First-principles data

| Formula | Symmetry | Functional | Result |
|---|---|---|---|
| NaInAs | C2/m | r2SCAN+rVV10 | In–As nearest-neighbor distance 2.69 Å; Na–As nearest-neighbor distance 2.96 Å |
| C10H12CdCl2CuN4O7 | P-1 | r2SCAN+rVV10 | Cd–O nearest-neighbor distance 2.26 Å; Cd–Cl nearest-neighbor distance 2.55 Å |
| Na2PmYF8 | I-4m2 | r2SCAN | Y–F nearest-neighbor distance 2.28 Å; Pm–F nearest-neighbor distance 2.35 Å; Na–F nearest-neighbor distance 2.41 Å |
| HfTiNi2Cu2Ga2 | P-4m2 | r2SCAN | Cu–Ga nearest-neighbor distance 2.54 Å; Ti–Cu nearest-neighbor distance 2.54 Å; Ni–Ga nearest-neighbor distance 2.55 Å; Ti–Ni nearest-neighbor distance 2.55 Å; Hf–Ni nearest-neighbor distance 2.64 Å |
| CeCo4B | P6/mmm | r2SCAN | Co–B nearest-neighbor distance 2.03 Å; minimum Co–Co interatomic distance 2.43 Å; Ce–Co nearest-neighbor distance 2.89 Å |
| Na4NpS5 | I4/m | r2SCAN | Np–S nearest-neighbor distance 2.51 Å; Na–S nearest-neighbor distance 2.78 Å |
| Ag3InBr2F6 | C2/m | r2SCAN | In–F nearest-neighbor distance 2.08 Å; Ag–F nearest-neighbor distance 2.33 Å; Ag–Br nearest-neighbor distance 2.56 Å |
| FrCmS2 | R-3m | r2SCAN+rVV10 | nearest-neighbour distance d(Cm–S) 2.83 Å; Fr–S nearest-neighbor distance 3.55 Å |